alpha-Al2O3 (R-3c), C on Al's site next to Zr on Al's site, charge +1, spin 1/2, about C3 symmetry, nucleus: O with 2 Al at 1.77 to 1.80 Å and 1 Zr at 2.00 Å, 2.66 Å from the atom with the most spin, mean of 3 alike by r2SCAN on HSE06 geometries (remark: this charge is never the stable one) => ¹⁷O quadrupolar coupling constant C<sub>Q</sub> -2.93 MHz, spin-up minus spin-down electron count in the atom's Voronoi cell 0.021 electrons